gas-phase dissociative electron attachment e⁻ + BMe2(O2CH) → BMe2 + O2CH⁻; ωB97M-V//ωB97X-D3(BJ) (remark: not checked against measurements); thermochemical onset at 0 K: 2.29 eV
interstitial H in a-InGaZnO4 at a reduced density of 4.75 g/cm³, 168-atom cell, configuration 3; HISS + transition-state theory with r2SCAN prefactors (remark: a learned potential made the glass; the activation energy is too high, to judge by measurements); log D (base 10, D in cm²/s) at 100 °C with EF pinned at the CBM and trapping in the -1 charge state: -25.6; log D (base 10, D in cm²/s) at 200 °C with EF pinned at the CBM and trapping in the -1 charge state: -20.6; log D (base 10, D in cm²/s) at 300 °C with EF pinned at the CBM and trapping in the -1 charge state: -17.3; log D (base 10, D in cm²/s) at 400 °C with EF pinned at the CBM and trapping in the -1 charge state: -15.0
clean Mo(110) surface, surface Mo atom (bonded to 10 Mo, and to N of the adsorbate; 0.1 Å above the adsorbate-free surface's top heavy atom) beside reacted N2O (split into N2 (on Mo) and O (on Mo)), coverage = 0.89/nm2; r2SCAN+rVV10 (remark: other products may be lower); minimum Mo–Mo bond length: 2.63 Å; largest bond length d(Mo–Mo): 3.21 Å; bond length between surface Mo and adsorbate N: 2.04 Å
dissociative electron attachment to gas-phase CBr yielding Br⁻ and C; B2GP-PLYP-D3(BJ)//ωB97X-D3(BJ) (remark: not checked against measurements); thermochemical onset at 0 K: 0.04 eV